{"formula": "MoSSe", "sg": "P-3m1", "case": "sheet, 2 layers", "xc": "PBE+D3(BJ)", "cleavage energy [J/m^2]": 0.53}
{"formula": "GaAl4P5", "sg": "Cm", "case": "neutral phosphorus vacancy defect (VP) (site 2 of 5), 30-site supercell", "xc": "PBE+D3(BJ)", "remark": "doubtful", "net magnetic moment of the simulation cell (spin only) [μB]": 0.467, "maximum atom-resolved spin moment [μB]": 0.043}
{"formula": "Ge2SeTe", "sg": "Cm", "xc": "HSE06@PBE", "remark": "doubtful: the step to a band edge, which was taken from another method's bands, may not hold here", "calculated largest energy gap near the Fermi level [eV]": 0.697, "calculated energy gap between occupied and unoccupied states [eV]": 0.697}
{"formula": "CoCu2 (110) surface", "sg": "I4/mmm", "case": "slab thickness = 6.9 Å", "xc": "revPBE", "density of states N(E) averaged over approximately EF ± 0.2 eV [states/eV per atom]": 0.816, "near-EF spin polarization [%]": -69.48, "maximum atom-resolved spin moment [μB]": 1.812}